Computed values

| crystal | space group | case | method | remark | result |
|---|---|---|---|---|---|
| attack of H2O2 on the oxidized hafnium nitride surface model Hf(OH)3-NHHf(OH)3 in water that cleaves Hf–N and leaves O–O intact | - | explicit solvation by 3 further H2O, 1 mol dm⁻³ etchant, mechanism in which the metal first coordinates the new ligand | r2SCAN-D4/SMD//B3LYP-D4 | this method missed its lab check; no saddle was found, so a constrained structure stands in for it; includes the metal's uptake of water; the metal may hold too few waters; forms with a further bridge, which can be much lower, were left out | Gibbs energy ΔG of the Hf–N bond-breaking transition state TS3 at 25 °C referenced to infinitely separated reactants -120.0 kJ mol⁻¹ |
| H-type MoS2/WS2 heterobilayer with AbA/CbC stacking (bottom/top) | - | ABC notation starting at the bottom, uppercase for anion sites, common lattice imposed by strain, perpendicular applied field D/ε0, negative downward, structure not re-relaxed under the field | HSE06 on r2SCAN+rVV10 geometries | not checked against measurements | theoretical E_gap under a -2 V/nm applied field 1.794 eV; theoretical E_gap under a 0 V/nm applied field 1.650 eV; theoretical E_gap under a 2 V/nm applied field 1.469 eV |
| an O vacancy with added 2 F near the interface of amorphous Al2O3 on amorphous InGaZn4O7 | - | 1.9 Å into the amorphous Al2O3 from interface 1 | DFT-HSE06 | one site in one model; shallow levels aren't counted | q(E_F = E_VBM), a-InGaZn4O7 2 e; charge state of lowest formation energy at the conduction band minimum of amorphous InGaZn4O7 0.00 e |
| CrB-type TaB | - | - | DFT-r2SCAN | not checked against measurements | Ta s-orbital share of the PDOS at E_F 1 %; PDOS_Ta-p(E_F)/ΣPDOS(E_F) 1 %; Ta d contribution to the projected density of states at the Fermi level 86 %; B s-orbital share of the PDOS at E_F 1 %; PDOS_B-p(E_F)/ΣPDOS(E_F) 11 % |
| HfCuSi2 | P4/nmm | structure optimized with r2SCAN | r2SCAN + SOC + Boltzmann transport with a constant mean free path | the same calculation in r2SCAN missed its lab check | weak-field ordinary Hall coefficient at 295 K with the magnetic field along the a axis 6.24 ×10⁻¹⁰ m³/C; low-field ordinary Hall coefficient R_H at 295 K for B ∥ c 1.36 ×10⁻¹⁰ m³/C; ordinary ⟨R_H⟩ (295 K, B → 0, orientation average) 4.62 ×10⁻¹⁰ m³/C |
| ZrSiO4 | I41/amd | interstitial Na | DD-RSH-CAM | a lower state may be missing; the carriers may be the host's own; this method missed its lab check | (+1/0) defect level above the top of the valence band 6.54 eV; (+1/0) defect level below the bottom of the conduction band 1.44 eV |
| V_Ta on the Si/Ta-terminated (101) surface of CuAl2-type Ta2Si | - | bulk-terminated, minimum-surface-energy termination | PBEsol + transition-state theory with r2SCAN vibrations | the same calculation in r2SCAN missed its lab check on pure metals' adatoms; a lower path may exist; this ideal face wouldn't be stable in equilibrium | log₁₀(D_⊥ / cm² s⁻¹) of the defect at 300 °C, perpendicular to [-1-11] -31.1; log₁₀ δD (surface mass transport, cm³/s, 100 °C, across [-1-11], stoichiometric) -58.9; log₁₀ δD (surface mass transport, cm³/s, 300 °C, across [-1-11], stoichiometric) -42.0; log₁₀ δD (surface mass transport, cm³/s, 400 °C, across [-1-11], stoichiometric) -37.3 |
| Si | - | migration of the As_Si–V_Si pair, path: the lowest for long-range travel, charge 0 | DFT-HSE06 | a rival form or path lies close; the same calculation in r2SCAN missed its lab check | lowest principal component of the activation elastic dipole tensor, transition state minus the orientation average of the ground state (positive if the crystal expands) -19.7 eV; ΔP_2 (ΔP_1 ≤ ΔP_2 ≤ ΔP_3), principal values of the saddle-point elastic dipole minus the orientation-averaged ground-state dipole, positive = expansive -2.0 eV; ΔP_max, largest principal elastic dipole of the transition state after subtracting the orientation-averaged ground-state dipole (positive for dilatation of the crystal) 3.4 eV |
| amorphous In-Ga-Zn-O (In:Ga:Zn = 2:2:1) | - | O atom (bonded to 1 In and 2 Ga at 1.85 to 2.08 Å), pristine, quenched model 4 | DFT-r2SCAN | such values missed their lab check; a learned potential made the glass | oxygen-17 quadrupolar coupling C_Q 2.73 MHz; quadrupolar asymmetry parameter η_Q 0.63 |
| polar Pca2₁ Hf0.5Zr0.5O2 containing Yb on 6.25% of cation sites together with compensating O-site vacancies on 1.56% of O sites | - | cell and ions relaxed to zero stress, single Hf15Zr15Yb2O63 SQS cell | r2SCAN+rVV10 | - | density ρ 8.296 g/cm3; effective IR-active phonon frequency 305 cm-1 |
| amorphous SiO2 dried to 1.4 free OH per nm², with strained Si atoms exposed | - | MoCl5 adsorbed on a full inhibitor layer of aniline (bound by aniline → C6H6N* + H*; 1.4 per nm²), less one molecule per cell,, 1.45 nm² supercell, gas pressure 10 Pa | transition-state theory on rev-vdW-DF2//r2SCAN+rVV10 | not checked against measurements; one patch of a glass that a learned potential made; the slab has a lower form; with estimated vibrations | log10 of the equilibrium site occupancy (fraction of sites) by the intact molecule at 400 °C, neglecting reactions -8.9 |
| non-crystalline InGaZnO4 formed by cooling at 270 kelvin per picosecond | - | O atom (neighbours Zn at 1.90 Å (which has 5 O), Zn at 1.95 Å (4 O), Ga at 2.03 Å (6 O), In at 2.14 Å (6 O); 2.55 Å from the defect) at interstitial H (charge -1; as H on metal; nearest metals In at 1.8 Å, Zn at 2.0 Å, Zn at 2.5 Å, Ga at 3.2 Å and Zn at 3.2 Å) | LAK ΔSCF on r2SCAN geometries | not checked against measurements; a learned potential made the glass; usually not the lowest form at this charge; includes a lasting rearrangement of the glass; without the cell's charged background, about 0.2 eV higher per unit of positive charge | O 1s XPS binding energy shift vs. the mean over O atoms in the defect-free film -0.92 eV |
| amorphous Si3N4 with 4.3 NH2 and 4.3 NH per nm² | - | reaction [CHO2]* + HfCl4 → Cl* + [CHO2]HfCl3 at a full inhibitor layer of HCOOH (bound by HCOOH + NH2* → CHO2* + NH3; 4.3 per nm²), 1.16 nm² cell, gas at 10 Pa | transition-state theory on rev-vdW-DF2//r2SCAN+rVV10 | not checked against measurements; its edge-sharing tetrahedra may be unusually reactive; one patch of a glass that a learned potential made; the slab has a lower form; with estimated vibrations | log10 of the net turnover frequency in s⁻¹ at 150 °C, neglecting competing reactions -12.8; log10 of the net turnover frequency in s⁻¹ at 250 °C, neglecting competing reactions -8.3; log10 of the net turnover frequency in s⁻¹ at 350 °C, neglecting competing reactions -6.8 |
| gaseous GeCl3(OMe)⁻ | - | doublet, anion of: trichloro(methoxy)germane | ωB97X-D3(BJ) | - | Hirshfeld atomic charge of Ge 0.29 e; least positive Hirshfeld partial charge among the chlorine atoms -0.36 e; most positive Cl net atomic charge by Hirshfeld partitioning -0.28 e; Hirshfeld charge of the OMe group -0.30 e; Hirshfeld spin population on the Ge atom 0.43; lowest Hirshfeld spin population (N_α − N_β) on one Cl atom 0.09 |
| bixbyite In2O3 | - | O self-interstitial adjacent to the O self-interstitial, in the q = 0 charge state | DFT-r2SCAN | - | atoms-in-molecules (AIM) charge of one oxygen atom 4.1 Å from the defect's center -1.28 e |
| W | Im-3m | He_i migration | PBEsol on rescaled r2SCAN geometries | not checked against measurements | classical energy barrier to three-dimensional migration (no ZPE) 0.07 eV; 3D diffusion barrier with r2SCAN zero-point correction 0.06 eV |
| neutral B atom interacting with a neutral Co atom in vacuum | - | state: lowest found, energy reference: free atoms | scalar-relativistic Hartree-Fock | not checked against measurements | interatomic potential at 1.4 Å 3.618 eV |
| Ru(0001) with a (2×2) overlayer of 0.25 ML O in hcp hollow sites | - | tetrakis(ethylmethylamido)hafnium adsorbed, slab cell with a surface area of 1.01 nm² | transition-state theory on optB88-vdW//r2SCAN+rVV10 | not checked against measurements; crowded by its periodic images | Arrhenius E_des for intact molecular desorption at 250 °C 2.70 eV; common logarithm of k_des in s⁻¹ for the molecularly adsorbed species leaving intact at 150 °C -8.7; common logarithm of k_des in s⁻¹ for the molecularly adsorbed species leaving intact at 250 °C -2.5; common logarithm of k_des in s⁻¹ for the molecularly adsorbed species leaving intact at 350 °C 1.6; common logarithm of k_des in s⁻¹ for the molecularly adsorbed species leaving intact at 450 °C 4.6 |
| the gas-phase reaction AlHMe2 + H2O → AlHMe(OH) + CH4 | - | - | r2SCAN-D4//PBE0-D3(BJ) | not checked against measurements; the reactants first form a complex; the barrier from the reactants' complex may be much higher | ΔH^‡ at 298 K for one step, referenced to isolated reactants -32.6 kJ mol⁻¹ |
| amorphous MoO3 with 4.1 OH/nm² (model of the native oxide on Mo) | - | butanethiol adsorbed, slab cell with a surface area of 1.46 nm² | optB88-vdW//r2SCAN+rVV10 | not checked against measurements; one patch of a glass that a learned potential made | ΔE_ads for the molecularly adsorbed state (negative = stable) -1.03 eV |
| Hf0.5Zr0.5O2 with the monoclinic P21/c structure, Ca acceptors on 3.12% of the cation sublattice, O-site vacancies (1.56%) providing charge compensation | - | Zr16Hf15CaO63 SQS supercell, one configuration, matched to the polar phase's (001) plane at -2% biaxial strain, own lowest-energy orientation | DFT-PBEsol | not checked against measurements | average clamped static dielectric constant 18.3; ε_⊥ at constant strain (long axis ∥ film normal, twofold axis in the film plane) 15.7; orientationally averaged ε_∞ 5.10; smallest principal value of ε_r^S (static) 15.4; intermediate principal clamped static permittivity ε^S 19.3; largest principal static relative permittivity ε^S 20.2 |
| HfF4 (100) | - | ligand transfer F* + GeCl4 → Cl* + GeFCl3, which hands Cl to a top Hf atom (originally bonded to 6 F), A = 1.52 nm² per surface cell | rev-vdW-DF2//r2SCAN+rVV10 | r2SCAN+rVV10 missed its lab check on barriers | activation energy from the adsorbed state 0.64 eV; transition state energy with respect to the separated reactants 0.23 eV; energy barrier of the back reaction from the adsorbed products 0.28 eV; largest cumulative energy rise from any state to a later one on the reaction and desorption pathway 0.78 eV |
| ZnO | P63mc | wurtzite phase, under pure shear stress on the (10-11) plane in the [-12-10] direction | HSE06 on r2SCAN geometries | on a coarse k-mesh that may miss the band edges | band gap at the r2SCAN maximum stress 2.33 eV |
| clean α-Al2O3(0001) slab | - | C atom (bonded to O and 2 C; one of 2 alike) of intact adsorbed acetylacetone (enol), coverage 0.73 × 10¹⁴ cm⁻² | r2SCAN+rVV10 | at best metastable, as a reacted form is lower | C–O bond length 1.27 Å; d_min(C–C) 1.42 Å; largest bonded C–C distance 1.48 Å; z coordinate relative to the highest non-hydrogen atom of the slab without adsorbate 2.6 Å |
| RuAl | Pm-3m | vacancy-mediated W diffusion, on the Al sublattice, in a pair with one Al vacancy | RPBE on r2SCAN geometries | not checked against measurements; the vacancy wasn't relaxed in its final electronic state | E_b(solute–vacancy), with E_b > 0 for attraction -0.06 eV |
| GaAs | F-43m | As on Ga's site at the As core of the 90° Shockley partial, Burgers vector 1/6⟨112⟩, line along ⟨110⟩, glide plane (111), core structure: glide set, with the double-period reconstruction, one defect per 16.0 Å of line | DFT-r2SCAN | not checked against measurements | Fermi level above the bulk VBM at which the defect in the bulk changes between charge states +2 and +1 0.22 eV; Fermi level above the bulk VBM at which the defect in the bulk changes between charge states +1 and 0 0.61 eV |
| formation of Hhfac* and CH3CH2O* from hfac* and CH3CH2OH* on Rh(111) | - | Hhfac: hexafluoroacetylacetone (enol), hfac: hexafluoroacetylacetonate | optB88-vdW//rev-vdW-DF2 | the same calculation in rev-vdW-DF2 missed its lab check; a lower minimum lies just before the saddle | activation energy E_a (reference: reactants adsorbed separately) 0.09 eV |
| Si-site vacancy at the Si-terminated surface of the ThSi2-type LaSi2(112) slab | - | bulk-terminated, minimum-surface-energy termination | RPBE + transition-state theory with r2SCAN vibrations | the same calculation in r2SCAN missed its lab check on pure metals' adatoms; this ideal face wouldn't be stable in equilibrium | log₁₀(D_⊥ / cm² s⁻¹) of the defect at 300 °C, perpendicular to [-110] -11.0; log₁₀ δD (surface mass transport, cm³/s, 100 °C, across [-110], stoichiometric) -35.9; log₁₀ δD (surface mass transport, cm³/s, 300 °C, across [-110], stoichiometric) -26.5; log₁₀ δD (surface mass transport, cm³/s, 400 °C, across [-110], stoichiometric) -23.9 |
| the gas-phase dissociative electron attachment e⁻ + SeF6 → SeF5⁻ + F | - | - | B2GP-PLYP-D3(BJ)//ωB97X-D3(BJ) | not checked against measurements | thermochemical threshold at 0 K -1.59 eV |
| Langmuir–Hinshelwood reaction between MoO(NH)Cl2* and H* giving MoO(NH)Cl* and HCl* on Mo/N-terminated beta-Mo2N(001) | - | - | r2SCAN+rVV10//rev-vdW-DF2 | the same calculation in rev-vdW-DF2 missed its lab check; the program warned about an electronic state; only an estimate, as no saddle converged | activation energy E_a (reference: reactants adsorbed separately) 2.47 eV |
| amorphous In-Ga-Zn oxide (In:Ga:Zn = 1:3:2) | - | O atom (bonded to 1 In and 2 Ga; 2.14 Å from the defect) at an O vacancy holding two H (charge +2; as one H on metal and a hydroxyl; the missing O was bonded to 2 Ga and 1 Zn; nearest metals Ga at 1.9 Å, Ga at 2.0 Å, Zn at 2.9 Å, Ga at 3.3 Å and Ga at 3.3 Å) | HSE06 on r2SCAN geometries | such values missed their lab check; a learned potential made the glass | oxygen-17 quadrupolar coupling C_Q 4.93 MHz |
| transition state in the aqueous cleavage of the In-O bond of In(OH)2(H2O)-OZn(OH)(H2O)2 (a cluster model of an oxide of In, Ga, Zn or Sn, such as IGZO or ITO) by OH⁻ | - | 3 further explicit waters, etchant at 1 mol/L, hydrolysis; at this point: In-O breaks | ωB97M-V/SMD//B3LYP-D4 | - | Wiberg bond order between the central In and the leaving O 0.10; net atomic charge of the indium centre from intrinsic atomic orbitals 1.56 e; IAO partial charge of the leaving oxygen atom -1.11 e |